{"compound": "Lu3InC", "space_group": "Pm-3m", "method": "DFT-PBEsol", "density of states within about 0.2 eV of the Fermi level [states/eV per atom]": 0.140, "shear modulus (Hill average) [GPa]": 78.91, "Young's modulus (Hill average) [GPa]": 185.1, "elastic constant C11 [GPa]": 210.8, "elastic constant C12 [GPa]": 35.85, "elastic constant C44 [GPa]": 73.67}